{"compound": "orthorhombic K2V(CN2)2N", "space_group": "Cmm2, #35", "method": "HSE", "calculated band gap Eg [eV]": 2.08}
{"compound": "NaCuNiF6", "space_group": "P42/m", "method": "r2SCAN+U", "cell volume per atom [Å3/atom]": 12.1}
{"compound": "Re4Ir5Zn", "space_group": "P-6m2", "method": "GGA-PBE", "G-modulus [GPa]": 166, "Young's modulus [GPa]": 424}
{"compound": "FeNiP", "space_group": "P-62m", "method": "GGA-PBE", "cell volume per atom [Å3/atom]": 11.0}